{"compound": "gas-phase dissociative electron attachment e⁻ + SiH(OMe)3 → Si(OMe)3 + H⁻", "method": "PBE0-D3(BJ)//ωB97X-D3(BJ)", "remark": "not checked against measurements", "thermodynamic energy threshold E_thr at 0 K [eV]": 3.33}
{"compound": "dissociative electron attachment to gas-phase C2H2 yielding H⁻ and C2H", "system": "parent molecule: acetylene", "method": "B2GP-PLYP-D3(BJ)//ωB97X-D3(BJ)", "remark": "not checked against measurements", "thermodynamic energy threshold E_thr at 0 K [eV]": 5.24}
{"compound": "dissociative ionization of gaseous TiF by electron impact to give Ti + F⁺ + 2 e⁻", "method": "B2GP-PLYP-D3(BJ)//ωB97X-D3(BJ)", "remark": "not checked against measurements; a ground state's spin is unsure", "thermodynamic energy threshold E_thr at 0 K [eV]": 23.07}
{"compound": "the gas-phase dissociative electron attachment e⁻ + AlCl2(NEtMe) → AlCl2⁻ + NEtMe", "method": "r²SCAN-D4//ωB97X-D3(BJ)", "remark": "not checked against measurements", "thermodynamic energy threshold E_thr at 0 K [eV]": 1.57}
{"compound": "dissociative electron ionisation of an isolated NbO(OH)3 molecule into NbO(OH)2⁺, neutral OH and 2 outgoing electrons", "method": "r²SCAN-D4//ωB97X-D3(BJ)", "remark": "not checked against measurements", "thermodynamic energy threshold E_thr at 0 K [eV]": 12.64}
{"compound": "gas-phase dissociative electron attachment e⁻ + SiMe2(SMe) → SiMe(SMe)⁻ + CH3", "method": "CCSD(T)//ωB97X-D3(BJ)", "remark": "not checked against measurements", "thermodynamic energy threshold E_thr at 0 K [eV]": 1.63}
{"compound": "formation of the GeCl(NH3)⁺/Cl⁻ ion pair in electron collisions with free GeCl2(NH3) molecules", "method": "ωB97M-V//ωB97X-D3(BJ)", "remark": "not checked against measurements", "thermodynamic energy threshold E_thr at 0 K [eV]": 6.82}
{"compound": "the gas-phase dissociative ionization e⁻ + SiHMeCl2 → SiMeCl2⁺ + H + 2 e⁻", "method": "CCSD(T)//ωB97X-D3(BJ)", "remark": "not checked against measurements", "thermodynamic energy threshold E_thr at 0 K [eV]": 11.21}